{"formula": "Ag2CdSiS3Te", "sg": "Cm", "case": "+2.4% biaxial strain in the (001) plane", "xc": "DFT (PBEsol)", "hole mass (harmonic mean over directions) [m_e]": 0.715, "energy relative to the unstrained cell [meV/atom]": 4.039, "mean in-plane stress, positive in tension [GPa]": 1.167}
{"formula": "Ag2In2SnSb", "sg": "R3m", "xc": "DFT (r2SCAN)", "elastic constant C33 [GPa]": 69.62, "elastic constant C44 [GPa]": 10.93, "Poisson's ratio (Hill average)": 0.410, "longitudinal speed of sound in a polycrystal [km/s]": 3.140, "transverse speed of sound in a polycrystal [km/s]": 1.227, "elastic Debye temperature [K]": 141.4}